zinc-blende CdTe in F-43m, vacancy of Te next to interstitial H, charge -1, C2v symmetry; RPBE at r2SCAN's lattice (remark: the cell may be too small); ⟨d(H–Cd)⟩ (defect H, 2 neighbors, 64-site cell, 1 k-point) 1.913 Å